Simulation summary

[HSE06 hybrid DFT] LiF (Fm-3m): long-wavelength transverse optical (TO) phonon frequency = 287 1/cm; vs expt.: zone-centre TO phonon = 305 cm⁻¹ (rock-salt, far-IR reflectance)
[r2SCAN+U] BaMnO₃ (P6₃mc) (remark: the highest polar mode's): long-wavelength transverse optical (TO) phonon frequency = 611 1/cm
[OFR2] AlN (F-43m): long-wavelength transverse optical (TO) phonon frequency = 654 1/cm; vs expt.: zone-centre TO phonon = 655 cm⁻¹ (zincblende)
[r2SCAN+D4] K₂CrO₄ (Pnma) (remark: the highest polar mode's): long-wavelength transverse optical (TO) phonon frequency = 980 1/cm